crystal; symmetry; functional; ∫σ_DMFT(ω)dω/∫σ_band(ω)dω for ħω below 0.5 eV [%]; DMFT-calculated visible light transmission (VLT) through a 10 nm layer [%]; DMFT solar absorptance of a flat metal surface [%]; DMFT absorption coefficient at 633 nm [per μm]; DMFT reflectance at 633 nm [%]; band gap in the paramagnetic state (DMFT optics) [eV]
monoclinic Ti2Zr2N3; C2/m; r2SCAN+DMFT at 600 K with no U on the anions; 103; 25.1; 43; 59.0; 52; 0.0